Calculated properties

compound & symmetry & method & hyperbolic bandwidth [eV] & mean interband ε″ (800–2500 nm) \\
\hline
ScRuSn2 & I4/mmm & DFT (r2SCAN) & 0.00 & 44 \\